Simulation summary

Q: What does DFT-r2SCAN give for Sr8Ni (space group Fm-3m)?
A: The magnetic moment is 0.11 μ_B/atom.